Simulation summary

formula & case & method & remark & result \\
\hline
hydrogen-terminated Si0.5Ge0.5(100) (2×1 reconstruction, one hydrogen atom at each end of every dimer) & band of the antisymmetric Hf-N stretch of N bonded to two C and Hf (mixed with the rock of CH3 bonded to N; 2 modes per cell) at the reacting site after the step Si-H* + Hf(NMe2)4 → Si-Hf(NMe2)3* + HNMe2, lateral cell size 1.2 nm² & r2SCAN+rVV10 & one random arrangement of the alloy; the product may have lower forms & intensity-weighted mean harmonic frequency 546 cm-1; harmonic band position after H → D exchange 485 cm-1 \\
(21-30)-oriented 180° domain wall in SiC with the wurtzite structure & IDB*-type boundary kinked every 2½ cells, advancing by displacement of its kinks & LDA on r2SCAN+rVV10 geometries & not checked against measurements & domain wall energy 557 mJ/m²; energy barrier for domain-wall motion by one step, per unit area 366.2 mJ/m² \\
gaseous In2(OtBu)6 in the saturated vapor over solid In2(OtBu)6 & molecular crystal, space group P-1, 1 formula unit per primitive cell, an ordered model of a disordered crystal & r2SCAN-D4//rev-vdW-DF2 & the same calculation in rev-vdW-DF2 missed its lab check on differences between like compounds; melting and decomposition are ignored; this method overstates metal-organics' vapor pressures, on average over tenfold; a very soft mode may overstate the entropy and pressure & gas-phase mole fraction at the 1 Torr saturation temperature 1 \\
amorphous In-Ga-Zn oxide (In:Ga:Zn = 2:1:1) & O atom (bonded to 2 In and 2 Zn; 3.82 Å from the defect) at interstitial H (charge +1; as a hydroxyl; nearest metals Zn at 2.2 Å, Ga at 2.4 Å, Zn at 2.4 Å, In at 2.6 Å and In at 2.8 Å) & LAK on r2SCAN geometries & such values missed their lab check; a learned potential made the glass & electric quadrupole coupling constant C_Q of the O-17 nucleus 0.88 MHz \\
the gas-phase reaction ZrCl3(OSiMe3) → ZrCl3 + OSiMe3 & - & CCSD(T)//PBE0-D3(BJ) & not checked against measurements & bond dissociation enthalpy (BDE) at 298 K 568.4 kJ/mol \\
an extra In atom in silicon-rich hydrogenated amorphous silicon nitride (SiN:H) with 13% H & mean over cells' lowest sites & PBEsol on r2SCAN geometries & not checked against measurements; the glass is a bond-switching model; charge or spin leaves the guest in some cells & (+/0) level relative to the valence band maximum 1.62 eV \\
metal-insulator-metal structure with Ru(0001) electrodes and an amorphous Al2O3 dielectric & O atom (bonded to 3 Al at 1.78 to 1.97 Å and 1 Ru at 2.22 Å; 2.2 Å into the amorphous Al2O3 from the electrode's outer plane) in a stack & PBEsol ΔSCF on r2SCAN geometries & atoms' shifts narrowly missed their lab check; one small model of the interface; the stack has a lower, rebuilt form; the oxide's binding energies are probably too high & O 1s XPS peak position in binding energy (E_F = 0, calibrated to one measured peak) 531.21 eV \\
gaseous SiH2(CO) & - & PBE0-D3(BJ) & - & magnitude of the dipole moment 0.47 D; HOMO energy level -6.84 eV; calculated H-L gap 5.01 eV; zero point energy 58.1 kJ/mol; standard entropy S° at 298 K 271 J/(mol K); harmonic wavenumber of the most intense infrared absorption 2153 cm-1 \\
amorphous indium-gallium oxide (1:5 In:Ga) & Ga atom (neighbours O at 1.84, 1.86 and 1.90 Å; nearest metal Ga at 2.91 Å; 1.82 Å from the defect) with the most spin in its sphere at an O vacancy (charge +1; the missing O was bonded to 3 Ga; nearest metals Ga at 1.8 Å, Ga at 1.8 Å, Ga at 2.0 Å, Ga at 3.3 Å and Ga at 3.5 Å) & HSE06 on r2SCAN geometries & a learned potential made the glass; this form is never the stable one in HSE06 & local s spin magnetization inside the PAW sphere 0.116 electrons; l = 1 projected spin population in the atom's PAW augmentation sphere 0.115 electrons; local d spin magnetization in the PAW sphere 0.009 electrons \\
amorphous multicomponent oxide with In, Ga and Zn cations in a mole ratio of 5:1:3 & O atom (bonded to 1 In, 1 Ga and 1 Zn; 3.71 Å from the defect) at interstitial H (charge -1; as a hydroxyl; nearest metals Ga at 2.4 Å, Ga at 2.5 Å, In at 2.6 Å, Zn at 3.0 Å and In at 3.1 Å) & r2SCAN & not checked against measurements; a learned potential made the glass; it may ionize in a larger cell; metals trap two of the electrons, and in HSE06 such forms are almost never as stable as charge +1; includes a lasting rearrangement of the glass; without the cell's charged background, about 0.2 eV higher per unit of positive charge; with the core hole its sign may differ & initial-state O 1s binding energy relative to the average for oxygen in the defect-free film -0.27 eV; O 1s BE shift (initial state only, same atom, defective minus pristine) -0.12 eV \\
the Σ9 (552)/(-1-12)[1-10] asymmetric tilt grain boundary in bcc Nb & - & PBEsol & not checked against measurements & work of separation into two free surfaces 4.06 J/m2 \\
amorphous In-Zn oxide (In:Zn = 5:1) & O atom (bonded to 3 In and 1 Zn; 2.50 Å from the defect) at an O vacancy (charge +2; the missing O was bonded to 4 In; nearest metals In at 2.1 Å, In at 2.2 Å, In at 2.3 Å, In at 2.3 Å and In at 3.4 Å) & r2SCAN & such values missed their lab check; a learned potential made the glass; includes a lasting rearrangement of the glass & electric quadrupole coupling constant C_Q of the O-17 nucleus 2.45 MHz; asymmetry parameter of the nuclear quadrupole interaction 0.57 \\
amorphous multicomponent oxide with In, Ga and Zn cations in a mole ratio of 3:1:1 & O atom (bonded to 3 In and 1 Zn; 2.86 Å from the defect) at an O vacancy (charge +2; the missing O was bonded to 3 In and 1 Ga; nearest metals Ga at 2.1 Å, In at 2.5 Å, In at 2.5 Å, In at 2.7 Å and In at 3.3 Å) & r2SCAN & not checked against measurements; a learned potential made the glass; without the cell's charged background, about 0.2 eV higher per unit of positive charge; with the core hole its sign may differ & initial-state O 1s binding energy relative to the average for oxygen in the defect-free film 0.32 eV; O 1s BE shift (initial state only, same atom, defective minus pristine) 0.30 eV \\
clean Si(001)-2×1, with its top layer of As & reaction P2(g) → P2* (adsorption of a growth species), 2.36 nm² cell & RPBE//r2SCAN+rVV10 & not checked against measurements & adsorption energy E(surface + adsorbate) − E(surface) − E(free adsorbate) 0.24 eV \\
the gas-phase dissociative electron attachment e⁻ + ZrCl4(C2H4) → ZrCl3(C2H4)⁻ + Cl & - & r2SCAN-D4//ωB97X-D3(BJ) & not checked against measurements & 0 K thermochemical threshold energy 1.59 eV \\
single iron adatom on suspended monolayer WS2 (1H polytype) without defects & - & rev-vdW-DF2 on r2SCAN+rVV10 geometries & the same calculation in r2SCAN+rVV10 missed its lab check & E_sheet + E_free atom − E_sheet+atom at the most stable site 1.95 eV; saddle-point energy for passing through, measured from the free-atom limit 0.62 eV \\